Simulation summary

According to HSE06 ΔSCF, a Si atom (bonded to 3 N at 1.70 to 1.77 Å and 1 Se at 2.30 Å; bonded to the added Se; 2.1 Å into the amorphous Si3N4 from the interface at the metal face (0001) of Al0.25Ga0.75N) at an N dangling bond (backed by two Si and one Al) with Se in place of the N (charge +2; 1.4 Å into the amorphous Si3N4 from the interface at the metal face (0001) of Al0.25Ga0.75N) in a stack of Si3N4 on the polar faces of Al0.25Ga0.75N (remark: atoms' shifts narrowly missed their lab check; one small model of the interface; includes a wider rearrangement of the stack; its carriers may lie in a trap of the stack's own; a bond of the stack has broken; the frozen core made Si's shifts 12% too large in test molecules) has a core-level Si 2p binding-energy shift (relative to the same atom without the defect) of 0.37 eV.
At the HSE06 ΔSCF level, a Si atom (bonded to 3 Si at 2.37 Å; 2.2 Å from the defect's centre; 3.3 Å into the Si from the interface) at a Si vacancy (charge -2; 2.1 Å into the Si from the interface) in a stack of SiO2 on Si(001) under 1.5% biaxial compression (remark: atoms' shifts narrowly missed their lab check; one small model of the interface; the frozen core made Si's shifts 12% too large in test molecules) shows a core-level Si 2p binding-energy shift (relative to the mean line inside the Si without the defect) of -1.34 eV.
According to r2SCAN ΔSCF on HSE06 geometries, a Si atom (bonded to 1 O at 1.61 Å, 2 N at 1.72 to 1.87 Å and 1 C at 1.86 Å; 2.0 Å from the defect's centre; 0.7 Å into the 4H-SiC from the interface) at interstitial H (charge +1; 1.9 Å into the 4H-SiC from the interface) in a stack of nitrided SiO2 on 4H-SiC(11-20) (remark: atoms' shifts narrowly missed their lab check; one small model of the interface; the frozen core made Si's shifts 12% too large in test molecules) has a core-level Si 2p binding-energy shift (relative to the same atom without the defect) of 1.13 eV.
At the HSE06 ΔSCF level, a Si atom (bonded to 4 O at 1.60 to 1.65 Å; 4.8 Å from the defect's centre; 3.0 Å into the amorphous SiO2 from the interface) at interstitial H (charge +1; 4.8 Å into the amorphous SiO2 from the interface) in a stack of SiO2 on Si0.75Ge0.25(001) strained to Si (remark: atoms' shifts narrowly missed their lab check; one small model of the interface; the alloy is an ordered stand-in; the frozen core made Si's shifts 12% too large in test molecules; includes this model's interface dipole) shows a core-level Si 2p binding-energy shift (relative to the mean line inside the Si0.75Ge0.25 without the defect) of 4.56 eV.